NiCo2Pt4Fe in P-4m2 by DFT-LDA -> total magnetic moment per atom 1.02 μB per atom
Sr2SbVO6 in Amm2 by HSEsol -> total magnetic moment per atom 0.08 μB per atom
Na6MnCl8 in Fm-3m by r²SCAN -> total magnetic moment per atom 0.33 μB per atom
VTiS4 in P2/m, 2D sheet, 1L by LDA (VWN) -> total magnetic moment per atom 0.00 μB per atom